Calculated properties

HSE06 predicts that the (010) face of Ti-Mo compound TiMo (Pmmn) (14.1-Å-thick slab) has a theoretical bandgap of 0.00 eV.

LDA predicts that a slab cut parallel to the (110) plane of Ti-Ru-Ni-Al compound TiRu2Ni3Al4 (ca. 8 Å thick, outermost aluminum exchanged for platinum) has a N(E) within ~0.2 eV of E_F of 0.826 states/eV per atom.

PBEsol gives the cobalt vanadium oxide CoVO4 (C2/m) (remark: without LO-TO splitting) an ω_max(Γ) of 951 cm^-1.

r²SCAN+D3(BJ) gives an isolated sheet of At (Cmce) (thickness 1 layer) a cleavage energy of 0.21 J/m2.

SOGGA gives the (100) face of Fe-Rh-Sn compound FeRh2Sn (I4/mmm) (6.1-Å-thick slab) a N(E) within ~0.2 eV of E_F of 1.002 states/eV per atom, a spin polarization P close to the Fermi level of -51.98 % and a largest atomic spin magnetic moment of 3.209 μB.

PBEsol gives Al4Sc2As5Se (C2) a S-wave velocity of the polycrystalline material of 3.024 km/s and a Θ_D (elastic) of 376.2 K.

PBEsol gives a neutral O monovacancy (site 4 of 5) in Cs2Se2O5 (P1) (27-atom simulation cell) an average outward displacement of the defect's nearest neighbors of 0.068 Å and a maximum atomic displacement in the host lattice of 0.469 Å.

r2SCAN predicts that the hafnium tin oxide HfSnO4 (P-42_1m) has a theoretical largest spacing between adjacent energy levels near the Fermi level of 3.353 eV and a theoretical HOMO-LUMO gap of 3.353 eV.

r2SCAN predicts that the (11-20) face of aluminum niobium carbide AlNbC2 (R-3m) (4.7-Å-thick slab) has a mean NN distance of 2.133 Å, a film thickness t from the outermost nuclear positions of 3.139 Å and a closest atom–atom distance of 2.076 Å.

HSE06 predicts that an In-for-Sn substitution in nickel tin fluoride NiSnF6 (R-3) (on 1 of 4 sublattice sites) has a theoretical largest spacing between adjacent energy levels near the Fermi level of 4.196 eV, a theoretical HOMO-LUMO gap of 0.000 eV, a net spin magnetisation per cell of 9 μB and a largest atomic spin magnetic moment of 2.006 μB.

HSE06 predicts that CaHfIrGa (F-43m) has a directionally averaged hole effective mass (harmonic mean) of 0.483 m₀, a G_VRH of 60.36 GPa, an E_Hill of 157.4 GPa, an elastic stiffness coefficient c11 of 194.2 GPa, an elastic stiffness coefficient c12 of 103.8 GPa and an elastic stiffness coefficient c44 of 73.26 GPa.

rVV10 predicts that an isolated sheet of gadolinium telluride GdTe3 (Cmcm) (2-layer slab) (remark: doubtful) has a cleavage energy of 0.55 J/m2.

r2SCAN gives the ScRbGeBr6(11-20) surface (P312) (7.0-Å-thick slab) (remark: doubtful: it includes the strain energy of another functional's geometry) a specific surface energy of 0.10 J/m2.

PBEsol gives the (10-10) face of Zr-Pd-Ag compound ZrPdAg (P6_3/mmc) (12.3-Å-thick slab) a N(E) within ~0.2 eV of E_F of 0.771 states/eV per atom.

PBEsol predicts that the (100) surface of Sc5GeS5 (C2/m) (11.0 Å film) has a N(E) within ~0.2 eV of E_F of 0.343 states/eV per atom.

r2SCAN predicts that a neutral N monovacancy (site 1 of 2) in zirconium tungsten nitride Zr3W3N4 (C2) (30-atom simulation cell) has a N(E) within ~0.4 eV of E_F of 0.408 states/eV per atom.